Computed values

Formula  Symmetry  Case  Functional  Surface energy [J/m²]
BZO (BaZrO3)  I4/mcm, No. 140  (100) surface, outermost layer O, subsurface BaZrO  r2SCAN  1.36